{"formula": "Mg2LaPt2", "sg": "P2/m", "xc": "DFT-HSE06", "density of electronic states g(E) within roughly 0.4 eV on either side of the Fermi level [states/eV per atom]": 0.422}
{"formula": "Zr3NbSi4C8", "sg": "Pm", "case": "neutral Zr-on-Si antisite (site 4 of 4), 32-atom cell", "xc": "r2SCAN+SOC", "remark": "doubtful: the average over energy may be far from the value at the Fermi level itself, and can even change the other way", "density of electronic states g(E) within roughly 0.4 eV on either side of the Fermi level [states/eV per atom]": 0.203}
{"formula": "cubic Ti₂NbSn", "sg": "Fm3̄m", "case": "neutral titanium vacancy (VTi), calculated in a cell of 32 atoms", "xc": "DFT-PBEsol", "density of electronic states g(E) within roughly 0.4 eV on either side of the Fermi level [states/eV per atom]": 0.839}
{"formula": "tetragonal Zr₃NbCu₂", "sg": "P4/mmm", "case": "tungsten-on-niobium substitution (WNb), 1-in-4 replacement", "xc": "optB88-vdW", "density of electronic states g(E) within roughly 0.4 eV on either side of the Fermi level [states/eV per atom]": 1.130}
{"formula": "cubic Ti₄Nb₄Mo₄CoCu₃", "sg": "P4̄3m", "xc": "optB88-vdW", "density of electronic states g(E) within roughly 0.4 eV on either side of the Fermi level [states/eV per atom]": 0.910}
{"formula": "Zr6C2N", "sg": "P42/mnm", "xc": "DFT-r2SCAN", "density of electronic states g(E) within roughly 0.4 eV on either side of the Fermi level [states/eV per atom]": 0.579}
{"formula": "monoclinic MgNi₂Cu₃", "sg": "C2/m", "xc": "DFT-PBEsol", "density of electronic states g(E) within roughly 0.4 eV on either side of the Fermi level [states/eV per atom]": 0.644}
{"formula": "orthorhombic TaNbRu₃", "sg": "Cmcm", "xc": "DFT (LDA)", "density of electronic states g(E) within roughly 0.4 eV on either side of the Fermi level [states/eV per atom]": 0.735}
{"formula": "Ag2CuAl2", "sg": "R-3m", "case": "neutral Cu interstitial, 35-atom cell", "xc": "DFT-PBEsol", "remark": "doubtful: this method may have relaxed the cell to another structure than the given one", "density of electronic states g(E) within roughly 0.4 eV on either side of the Fermi level [states/eV per atom]": 0.296}
{"formula": "monoclinic Ag₃Al", "sg": "C2/c", "case": "neutral silver vacancy (VAg) (next to 8 Ag and 4 Al), calculated in a cell of 32 atoms", "xc": "DFT-PBEsol", "density of electronic states g(E) within roughly 0.4 eV on either side of the Fermi level [states/eV per atom]": 0.301}
{"formula": "trigonal Ti₆Pb₂O", "sg": "P3̄m1", "case": "bismuth-on-lead substitution (BiPb), 1-in-6 replacement", "xc": "r2SCAN+SOC", "density of electronic states g(E) within roughly 0.4 eV on either side of the Fermi level [states/eV per atom]": 0.935}
{"formula": "trigonal palladium silicide (Pd₂Si)", "sg": "P31m", "case": "indium-on-palladium substitution (InPd) (11-fold site), 1-in-18 replacement", "xc": "N12-SX", "density of electronic states g(E) within roughly 0.4 eV on either side of the Fermi level [states/eV per atom]": 0.148}
{"formula": "tetragonal In₂SbSe", "sg": "P4/mmm", "case": "lead-on-indium substitution (PbIn) (next to 2 Sb and 4 Se), 1-in-16 replacement", "xc": "DFT-r2SCAN", "density of electronic states g(E) within roughly 0.4 eV on either side of the Fermi level [states/eV per atom]": 0.303}
{"formula": "monoclinic Sc₅SiTe₅", "sg": "C2/m", "xc": "HISS", "density of electronic states g(E) within roughly 0.4 eV on either side of the Fermi level [states/eV per atom]": 0.237}
{"formula": "orthorhombic Pd₅Cu₂Sb", "sg": "Fmmm", "case": "neutral antimony antisite on the palladium site (SbPd) (site 2 of 3), calculated in a cell of 32 atoms", "xc": "DFT-r2SCAN", "density of electronic states g(E) within roughly 0.4 eV on either side of the Fermi level [states/eV per atom]": 0.430}
{"formula": "trigonal SrCuTeO₆", "sg": "P312", "case": "neutral lithium interstitial (Liᵢ), calculated in a cell of 27 atoms", "xc": "MVS", "density of electronic states g(E) within roughly 0.4 eV on either side of the Fermi level [states/eV per atom]": 0.204, "spin polarisation near the Fermi level [%]": 86.56, "net spin magnetisation per cell [Bohr magnetons]": 4.002, "maximum spin magnetic moment on a single atom [Bohr magnetons]": 0.594}
{"formula": "cubic Y₂NiZn", "sg": "Fm3̄m", "case": "copper-on-nickel substitution (CuNi), 12.5% Cu-doped", "xc": "DFT-r2SCAN", "density of electronic states g(E) within roughly 0.4 eV on either side of the Fermi level [states/eV per atom]": 0.647}
{"formula": "Co5Ni2Al5", "sg": "C2", "xc": "DFT-PBEsol", "density of electronic states g(E) within roughly 0.4 eV on either side of the Fermi level [states/eV per atom]": 0.944, "spin polarisation near the Fermi level [%]": -36.52, "maximum spin magnetic moment on a single atom [Bohr magnetons]": 1.364}
{"formula": "Ti6Al2N", "sg": "Fm-3m", "xc": "DFT-r2SCAN", "density of electronic states g(E) within roughly 0.4 eV on either side of the Fermi level [states/eV per atom]": 1.011}
{"formula": "monoclinic PdAu₃Cu₃Sn₅", "sg": "Cm", "case": "neutral copper vacancy (VCu) (next to 1 Au, 1 Cu, 1 Pd and 5 Sn), calculated in a cell of 36 atoms", "xc": "DFT-PBEsol", "density of electronic states g(E) within roughly 0.4 eV on either side of the Fermi level [states/eV per atom]": 0.395}
{"formula": "α-titanium", "case": "cobalt on a lattice site (CoTi), 1-in-36 replacement", "xc": "r2SCAN+rVV10", "density of electronic states g(E) within roughly 0.4 eV on either side of the Fermi level [states/eV per atom]": 1.182}
{"formula": "Ni2Ge", "sg": "P63/mmc", "case": "Ta substituting for Ge, 25% Ta", "xc": "WC", "density of electronic states g(E) within roughly 0.4 eV on either side of the Fermi level [states/eV per atom]": 0.656}
{"formula": "Th3P4-type La₃Se₄", "case": "bromine-on-selenium substitution (BrSe), 1-in-16 replacement", "xc": "r2SCAN+SOC", "density of electronic states g(E) within roughly 0.4 eV on either side of the Fermi level [states/eV per atom]": 0.693}
{"formula": "rhombohedral Hf₅S₈", "sg": "R3̄m", "xc": "MS-PBEl", "density of electronic states g(E) within roughly 0.4 eV on either side of the Fermi level [states/eV per atom]": 0.308}
{"formula": "tetragonal BaNbAs", "sg": "P4/nmm", "xc": "DFT-HSE06", "density of electronic states g(E) within roughly 0.4 eV on either side of the Fermi level [states/eV per atom]": 0.330}
{"formula": "Ni2B", "sg": "I4/mcm", "case": "Cl substituting for B, 1 in 8", "xc": "MS-B86bl", "density of electronic states g(E) within roughly 0.4 eV on either side of the Fermi level [states/eV per atom]": 0.596}
{"formula": "rhombohedral Ti₃AlC", "sg": "R3̄m", "case": "chlorine-on-carbon substitution (ClC), 1-in-7 replacement", "xc": "HSE03", "density of electronic states g(E) within roughly 0.4 eV on either side of the Fermi level [states/eV per atom]": 0.618}
{"formula": "cubic MgCo", "sg": "Fd3̄m", "case": "copper-on-cobalt substitution (CuCo) (site 1 of 2), 1-in-12 replacement", "xc": "TASK", "density of electronic states g(E) within roughly 0.4 eV on either side of the Fermi level [states/eV per atom]": 0.719, "spin polarisation near the Fermi level [%]": -56.43, "net spin magnetisation per cell [Bohr magnetons]": 17.34, "maximum spin magnetic moment on a single atom [Bohr magnetons]": 1.889}
{"formula": "tetragonal BaAu₂AlSn", "sg": "P4/nmm", "case": "neutral tin vacancy (VSn), calculated in a cell of 30 atoms", "xc": "r2SCAN+D3(BJ)-ATM", "density of electronic states g(E) within roughly 0.4 eV on either side of the Fermi level [states/eV per atom]": 0.445}
{"formula": "cubic PtAg₃", "sg": "Pm3̄m", "case": "copper-on-silver substitution (CuAg), 1-in-24 replacement", "xc": "r2SCAN+SOC", "density of electronic states g(E) within roughly 0.4 eV on either side of the Fermi level [states/eV per atom]": 0.341}
{"formula": "L12 NbRh₃", "xc": "vdW-DF-cx", "density of electronic states g(E) within roughly 0.4 eV on either side of the Fermi level [states/eV per atom]": 0.611}
{"formula": "monoclinic Mg₂Pd₃Sn", "sg": "C2/m", "xc": "DFT-r2SCAN", "density of electronic states g(E) within roughly 0.4 eV on either side of the Fermi level [states/eV per atom]": 0.342, "Voigt–Reuss–Hill shear modulus [GPa]": 40.03, "Hill-averaged Young's modulus [GPa]": 108.0, "Poisson's ratio from the Hill-averaged bulk and shear moduli": 0.348, "longitudinal wave speed cL in a polycrystal [km s⁻¹]": 4.575, "aggregate shear-wave velocity VS [km s⁻¹]": 2.207}